Calculated properties

Q: What does transition-state theory on optB88-vdW//r2SCAN+rVV10 (no better than guessing on published processes) give for the initial uptake of (cyclopentadienyl)tris(dimethylamido)hafnium after the inhibitor HCOOH (100 Pa; a layer with a one-molecule gap in each cell wherever it stays) on clean W(110) surface versus an a-SiO2 surface with 4.1 OH groups per nm² (precursor gas at 10 Pa) (remark: r2SCAN+rVV10 missed its lab check on sticking probabilities; first steps on ideal surfaces, not a film's selectivity; one patch of a glass that a learned potential made; the slab has a lower form; this approach missed its lab check on selectivity; uptake on SiO2 is rough; uptake on W(110) is rough)?
A: The log10 of the ratio of the uptake rate on W(110) to that on SiO2 at 150 °C is -8.6 and the log10 of the ratio of the uptake rate on W(110) to that on SiO2 at 250 °C is -9.0.